formula & symmetry & theory & 3d-projected electron count per Ti site in the occupied bands & centre of gravity of the occupied Ti 3d states with respect to the top of the valence band [eV] & 3p-projected electron count per Si site in the occupied bands & 5s-projected electron count per Te site in the occupied bands & centre of gravity of the occupied Te 5s states with respect to the top of the valence band [eV] & 5p-projected electron count per Te site in the occupied bands \\
\hline
monoclinic TiSiTe6 & #12 & r²SCAN+rVV10 & 2.9 & -1.99 & 2.5 & 1.9 & -11.30 & 4.1 \\